Simulation summary

1. AgMgLa in No. 187: r2SCAN real part of the dielectric constant at a wavelength of 633 nm -14, ε<sub>2</sub> at 633 nm 12